DFT results

The (101) face of tetragonal ReGaGe (P4/nmm, no. 129) was studied in r²SCAN, where its surface energy γ equals 2.00 J/m2.

Within r²SCAN, hexagonal terbium iron boride TbFe₄B (P6/mmm) (remark: 4f moments left out) is found to have a net magnetic moment μ of 1.40 μB per atom.

hexagonal Zr$_5$CuPb$_3$ (P6$_3$/mcm, no. 193) was studied in r2SCAN+rVV10, where its B$_0$ equals 114 GPa.

The (0001) surface of Pd4Zn (R-3m) was studied in r2SCAN+rVV10, where its surface energy γ equals 1.70 J/m2.